crystal & case & functional & remark & magnetic moment per dopant [μB] & magnetic moment on Tl [μB] & magnetic moment on Tl's neighbors [μB] \\
\hline
P6₃mc phase of ZnO with 1.39% of its zinc atoms replaced by thallium (5.9×10²⁰ cm⁻³) & non-SOC calculation, ordered array of neutral impurities, host at its undoped r2SCAN lattice constants & r2SCAN meta-GGA & not checked against measurements; its carriers are neither clearly free nor bound & 0.77 & 0.16 & 0.32 \\